Simulation summary

Ba₂CuPtSb₂ (Amm2, No. 38) was studied in PBEsol, where its electronic DOS in a window of about ±0.4 eV centered on the Fermi energy equals 0.446 states/eV per atom.
AlKS₃ (Cmc2₁, No. 36) was studied in PET-OMAD-S (machine-learned potential), where its mean atomic volume equals 23.7 A^3/atom.